Simulation summary

OH-terminated monoclinic HfO₂(1̄11) (2.3 terminal and 2.3 bridging OH nm⁻²), reaction RuCp2 → Ru(C5H5)* + C5H5* (RuCp2 = bis(cyclopentadienyl)ruthenium), 1.31 nm² supercell, gas pressure 10 Pa by transition-state theory on HSE06-D3(BJ)//r2SCAN+rVV10 (remark: r2SCAN+rVV10 missed its lab check on sticking probabilities; the adsorbed and transition states count from slightly different forms of the surface; the product can fall back, so it assumes a further step that takes 1 s; with estimated vibrations) -> log10 of net reaction events per site per second at 150 °C, disregarding competing reactions -20.0, log10 of net reaction events per site per second at 250 °C, disregarding competing reactions -18.6, log10 of net reaction events per site per second at 350 °C, disregarding competing reactions -17.7, log10 of net reaction events per site per second at 450 °C, disregarding competing reactions -17.0
bare (110) face of tungsten, reaction [C6H6N]* + Hf(MeCp)2Me2 → Me* + [C6H6N]Hf(MeCp)2Me* (Hf(MeCp)2Me2 = dimethylbis(methylcyclopentadienyl)hafnium) at a full inhibitor layer of aniline (bound by aniline → C6H6N* + ½ H2; 2.7 per nm²), 1.48 nm² supercell, gas pressure 10 Pa by transition-state theory on optB88-vdW//r2SCAN+rVV10 (remark: not checked against measurements; the product can fall back, so it assumes a further step that takes 1 s; with estimated vibrations) -> log10 of net reaction events per site per second at 150 °C, disregarding competing reactions -2.8, log10 of net reaction events per site per second at 250 °C, disregarding competing reactions -4.8, log10 of net reaction events per site per second at 350 °C, disregarding competing reactions -6.6
bare (0001) face of ruthenium, reaction [C2H3O2]* + TiCl4 → Cl* + [C2H3O2]TiCl3* at a full inhibitor layer of acetic acid (bound by AcOH → C2H3O2* + ½ H2; 7.6 per nm²), less one molecule per cell,, 1.57 nm² supercell, gas pressure 10 Pa by transition-state theory on rev-vdW-DF2//r2SCAN+rVV10 (remark: not checked against measurements; from a constrained structure, not a true saddle; the product can fall back, so it assumes a further step that takes 1 s; with estimated vibrations) -> log10 of net reaction events per site per second at 150 °C, disregarding competing reactions -0.3, log10 of net reaction events per site per second at 250 °C, disregarding competing reactions -0.7
4H-SiC(0001), with one OH on each top Si atom, reaction O-H* + Ru(dmbd)(CO)3 → O-Ru(CO)3(dmbd·H)* (Ru(dmbd)(CO)3 = tricarbonyl(2,3-dimethylbutadiene)ruthenium), 0.98 nm² cell, gas at 10 Pa by transition-state theory on ωB97M-V//r2SCAN+rVV10 (remark: r2SCAN+rVV10 missed its lab check on sticking probabilities; on the hexagonally stacked one of this polytype's two terraces; the product can fall back, so it assumes a further step that takes 1 s; with estimated vibrations) -> log10 of net reaction events per site per second at 150 °C, disregarding competing reactions -25.0, log10 of net reaction events per site per second at 250 °C, disregarding competing reactions -23.3, log10 of net reaction events per site per second at 350 °C, disregarding competing reactions -22.2, log10 of net reaction events per site per second at 450 °C, disregarding competing reactions -21.3
amorphous Si3N4 with 4.3 NH2 and 4.3 NH per nm², carrying the product of Ru(PhEt)(Et-chd) → Ru(PhEt)* + Et-chd, reaction Ru(PhEt)* + H2 → Ru(PhEt)(H2) (which leaves the surface, with the co-reactant's H-H bond parted), 1.16 nm² supercell, gas pressure 10 Pa by transition-state theory on rev-vdW-DF2//r2SCAN+rVV10 (remark: not checked against measurements; a higher saddle may lie on the way; a lower path may exist; a spin crossing wasn't calculated; a structure isn't fully relaxed; an upper limit; includes a rearrangement of the surface; its edge-sharing tetrahedra may be unusually reactive; its electronic state is in doubt; one patch of a glass that a learned potential made; the final products' energy is unknown; the precursor's own reaction is doubtful; the reference surface relaxed to a lower form; the slab has a lower form; the surface rearranged as it relaxed) -> log10 of net reaction events per site per second at 150 °C, disregarding competing reactions -1.1, log10 of net reaction events per site per second at 250 °C, disregarding competing reactions -0.3, log10 of net reaction events per site per second at 350 °C, disregarding competing reactions 0.3, log10 of net reaction events per site per second at 450 °C, disregarding competing reactions 0.7
bare (111) face of copper, reaction [C4H10O3Si]* + Ru(tmm)(CO)3 → [C4H10O3Si]Ru(tmm)(CO)2* + CO (Ru(tmm)(CO)3 = tricarbonyl(trimethylenemethane)ruthenium) at a full inhibitor layer of butyltrihydroxysilane (bound by Si(nBu)(OH)3 → SiC4H11O3* + ½ H2; 5.4 per nm²), less one molecule per cell,, 1.48 nm² supercell, gas pressure 10 Pa by transition-state theory on optB88-vdW//r2SCAN+rVV10 (remark: not checked against measurements; a lower path may exist; from a constrained structure, not a true saddle; the final products' energy is unknown; the reference layer relaxed to a lower form; with estimated vibrations) -> log10 of net reaction events per site per second at 150 °C, disregarding competing reactions -40.4, log10 of net reaction events per site per second at 250 °C, disregarding competing reactions -32.9, log10 of net reaction events per site per second at 350 °C, disregarding competing reactions -27.7
bare TiN(100) surface, reaction Ru(tmm)(CO)3 → Ru(tmm)(CO)2* + CO* (Ru(tmm)(CO)3 = tricarbonyl(trimethylenemethane)ruthenium) at a full inhibitor layer of butanoic acid (bound by nPrCOOH → C4H7O2* + ½ H2; 5.6 per nm²), 1.78 nm² supercell, gas pressure 10 Pa by transition-state theory on rev-vdW-DF2//r2SCAN+rVV10 (remark: not checked against measurements; from a constrained structure, not a true saddle; its electronic state is in doubt; the final products' energy is unknown; with estimated vibrations) -> log10 of net reaction events per site per second at 150 °C, disregarding competing reactions -58.4, log10 of net reaction events per site per second at 250 °C, disregarding competing reactions -47.7, log10 of net reaction events per site per second at 350 °C, disregarding competing reactions -40.4
amorphous MoO3 with 4.1 OH per nm² (a model of molybdenum's native oxide), reaction C4H10O3P* + H2O → BuPO3H2 + OH* at a full inhibitor layer of butylphosphonic acid (bound by BuPO3H2 + OH* → PC4H10O3* + H2O; 3.4 per nm²), 1.46 nm² cell, gas at 10 Pa by transition-state theory on optB88-vdW//r2SCAN+rVV10 (remark: r2SCAN+rVV10 missed its lab check on layers' densities and losses; from a constrained structure, not a true saddle; one patch of a glass that a learned potential made; with estimated vibrations) -> log10 of net reaction events per site per second at 150 °C, disregarding competing reactions -8.0, log10 of net reaction events per site per second at 250 °C, disregarding competing reactions -5.8, log10 of net reaction events per site per second at 350 °C, disregarding competing reactions -4.4, log10 of net reaction events per site per second at 450 °C, disregarding competing reactions -3.3
hydroxyl-covered wurtzite ZnO(0001) (bridging OH coverage 5.6 nm⁻²), reaction C3H9OSi* + H* → C3H10OSi at a full inhibitor layer of (dimethylamino)trimethylsilane (bound by SiMe3(NMe2) + H* → SiC3H9* + C2H7N; 2.8 per nm²), lateral cell area: 1.44 nm² by transition-state theory on HSE06-D3(BJ)//r2SCAN+rVV10 (remark: r2SCAN+rVV10 missed its lab check on layers' densities and losses; the polar slab has an unscreened field; the saddle may be that of another motion) -> log10 of net reaction events per site per second at 150 °C, disregarding competing reactions -14.6, log10 of net reaction events per site per second at 250 °C, disregarding competing reactions -8.4, log10 of net reaction events per site per second at 350 °C, disregarding competing reactions -4.1, log10 of net reaction events per site per second at 450 °C, disregarding competing reactions -1.1
unpassivated (010)-oriented NiSi (Pnma axes, with b the smallest lattice constant), reaction [C4H9S]* + Ru(EtCp)2 → EtCp* + [C4H9S]Ru(EtCp) (Ru(EtCp)2 = bis(ethylcyclopentadienyl)ruthenium) at a full inhibitor layer of butanethiol (bound by BuSH → C4H9S* + H*; 4.4 per nm²), less one molecule per cell,, 1.13 nm² supercell, gas pressure 10 Pa by transition-state theory on r2SCAN+rVV10 (remark: not checked against measurements; from a constrained structure, not a true saddle; the reference layer relaxed to a lower form; the slab has a lower form; with estimated vibrations) -> log10 of net reaction events per site per second at 150 °C, disregarding competing reactions -35.3, log10 of net reaction events per site per second at 250 °C, disregarding competing reactions -28.9, log10 of net reaction events per site per second at 350 °C, disregarding competing reactions -24.4
hydroxylated h-La₂O₃(0001) with 10.0 OH nm⁻², reaction MoO2Cl2 → MoO2Cl* + Cl*, 1.20 nm² supercell, gas pressure 10 Pa by transition-state theory on ωB97M-V//r2SCAN+rVV10 (remark: r2SCAN+rVV10 missed its lab check on sticking probabilities; a higher saddle may lie on the way; an unconfirmed saddle; includes a surface proton's move; other bonds change too; the product can fall back, so it assumes a further step that takes 1 s; the product is barely a minimum; the slab has a lower form; the surface has many forms, and lower ones may exist; with estimated vibrations) -> log10 of net reaction events per site per second at 150 °C, disregarding competing reactions -0.7, log10 of net reaction events per site per second at 250 °C, disregarding competing reactions -0.5, log10 of net reaction events per site per second at 350 °C, disregarding competing reactions -0.4, log10 of net reaction events per site per second at 450 °C, disregarding competing reactions -0.3
methylated amorphous SiO2 (a model of SiOCH), with 2.8 Si-CH3 and 1.4 OH per nm², reaction O-[C3H9Si]* + Al(iBu)3 → O-Al(iBu)2* + [C3H9Si]iBu (Al(iBu)3 = triisobutylaluminium) at a full inhibitor layer of (dimethylamino)trimethylsilane (bound by SiMe3(NMe2) + H* → SiC3H9* + C2H7N; 0.7 per nm²), 1.45 nm² cell, gas at 10 Pa by transition-state theory on HSE06-D3(BJ)//r2SCAN+rVV10 (remark: not checked against measurements; one patch of a glass that a learned potential made; the slab may have a lower form; with estimated vibrations) -> log10 of net reaction events per site per second at 150 °C, disregarding competing reactions -16.1, log10 of net reaction events per site per second at 250 °C, disregarding competing reactions -13.8, log10 of net reaction events per site per second at 350 °C, disregarding competing reactions -12.2
bare Co(0001), reaction Ru(acac)3 → Ru(acac)2* + acac* (Ru(acac)3 = tris(acetylacetonato)ruthenium), 1.47 nm² cell, gas at 10 Pa by transition-state theory on rev-vdW-DF2//r2SCAN+rVV10 (remark: this method missed its lab check on sticking probabilities; crowded by its periodic images; from a constrained structure, not a true saddle; the adsorbed molecule has a nearly broken bond; the product can fall back, so it assumes a further step that takes 1 s; with estimated vibrations) -> log10 of net reaction events per site per second at 150 °C, disregarding competing reactions 4.1, log10 of net reaction events per site per second at 250 °C, disregarding competing reactions 3.7, log10 of net reaction events per site per second at 350 °C, disregarding competing reactions 3.0, log10 of net reaction events per site per second at 450 °C, disregarding competing reactions 0.8
hydroxylated monoclinic ZrO2(-111), with 4.5 bridging OH per nm², carrying the product of Ru(C6H6)(chd) → Ru(C6H6)* + chd, reaction Ru(C6H6)* + H2 → Ru(H2)* + C6H6 (with the co-reactant's H-H bond parted), 1.33 nm² supercell, gas pressure 10 Pa by transition-state theory on rev-vdW-DF2//r2SCAN+rVV10 (remark: not checked against measurements; a lower path may exist; the adsorbed product is no minimum) -> log10 of net reaction events per site per second at 150 °C, disregarding competing reactions -11.3, log10 of net reaction events per site per second at 250 °C, disregarding competing reactions -7.9, log10 of net reaction events per site per second at 350 °C, disregarding competing reactions -5.7, log10 of net reaction events per site per second at 450 °C, disregarding competing reactions -4.1
bare TiSi₂ (C54) (001), reaction Hf(NMe2)4 → C8H23HfN4* + H* (by C-H scission; Hf(NMe2)4 = tetrakis(dimethylamido)hafnium) at a full inhibitor layer of butylphosphonic acid (bound by BuPO3H2 → PC4H10O3* + H*; 3.8 per nm²), less one molecule per cell,, 1.57 nm² supercell, gas pressure 10 Pa by transition-state theory on optB88-vdW//r2SCAN+rVV10 (remark: not checked against measurements; assumes that the H is carried off; the slab has a lower form; with estimated vibrations) -> log10 of net reaction events per site per second at 150 °C, disregarding competing reactions -5.9, log10 of net reaction events per site per second at 250 °C, disregarding competing reactions -6.2, log10 of net reaction events per site per second at 350 °C, disregarding competing reactions -6.3
Si(110), with one H on each top Si atom, reaction Si-H* + HfCl4 → Si-HfCl3* + HCl, 1.25 nm² cell, gas at 10 Pa by transition-state theory on ωB97M-V//r2SCAN+rVV10 (remark: r2SCAN+rVV10 missed its lab check on sticking probabilities; with estimated vibrations) -> log10 of net reaction events per site per second at 150 °C, disregarding competing reactions -22.1, log10 of net reaction events per site per second at 250 °C, disregarding competing reactions -18.0, log10 of net reaction events per site per second at 350 °C, disregarding competing reactions -15.1, log10 of net reaction events per site per second at 450 °C, disregarding competing reactions -13.0
bare (111) face of platinum, reaction [C4H7O]* + Ru(tmm)(CO)3 → [C4H7O]Ru(tmm)(CO)2* + CO (Ru(tmm)(CO)3 = tricarbonyl(trimethylenemethane)ruthenium) at a full inhibitor layer of butanal (bound by butanal → C4H7O* + ½ H2; 5.4 per nm²), 1.67 nm² supercell, gas pressure 10 Pa by transition-state theory on rev-vdW-DF2//r2SCAN+rVV10 (remark: not checked against measurements; from a constrained structure, not a true saddle; the final products' energy is unknown; the reference layer relaxed to a lower form; with estimated vibrations) -> log10 of net reaction events per site per second at 150 °C, disregarding competing reactions -52.6, log10 of net reaction events per site per second at 250 °C, disregarding competing reactions -42.9, log10 of net reaction events per site per second at 350 °C, disregarding competing reactions -36.3
amorphous InGaZnO₄ surface with an OH density of 6.9 nm⁻², reaction Ru(PhEt)(Et-chd) → Ru(PhEt)* + Et-chd (Ru(PhEt)(Et-chd) = (1-ethyl-1,4-cyclohexadiene)(ethylbenzene)ruthenium), 1.16 nm² supercell, gas pressure 10 Pa by transition-state theory on r2SCAN+rVV10 (remark: this method missed its lab check on sticking probabilities; a lower path may exist; crowded by its periodic images; one patch of a glass that a learned potential made; the saddle may be that of another motion; the slab has a lower form; with estimated vibrations) -> log10 of net reaction events per site per second at 150 °C, disregarding competing reactions -6.6, log10 of net reaction events per site per second at 250 °C, disregarding competing reactions -5.5, log10 of net reaction events per site per second at 350 °C, disregarding competing reactions -4.8, log10 of net reaction events per site per second at 450 °C, disregarding competing reactions -4.3
amorphous Al₂O₃ surface with an OH density of 7.2 nm⁻², reaction Mo(CO)6 → Mo(CO)5* + CO at a full inhibitor layer of trimethoxy(phenyl)silane (bound by SiPh(OMe)3 + H* → SiC8H11O2* + CH4O; 1.8 per nm²), less one molecule per cell,, 1.11 nm² supercell, gas pressure 10 Pa by transition-state theory on optB88-vdW//r2SCAN+rVV10 (remark: not checked against measurements; one patch of a glass that a learned potential made; the slab has a lower form; with estimated vibrations) -> log10 of net reaction events per site per second at 150 °C, disregarding competing reactions -3.3, log10 of net reaction events per site per second at 250 °C, disregarding competing reactions -2.8, log10 of net reaction events per site per second at 350 °C, disregarding competing reactions -2.4